compound, space group, system, theory, remark, core-level As 3d binding-energy shift (relative to the perfect crystal) [eV], initial-state part of the As 3d shift (relative to the perfect crystal) [eV], final-state (screening) part of the As 3d shift (relative to the perfect crystal) [eV]
zinc-blende GaAs, F-43m, "Zn on Ga's site next to interstitial H, charge 0, atom: As with 1 H at 1.52 Å and 3 Ga at 2.46 Å, 1.5 Å from the defect", r2SCAN ΔSCF, such values missed their lab check; one k-point can split like atoms by about 0.3 eV, 0.56, 0.42, 0.14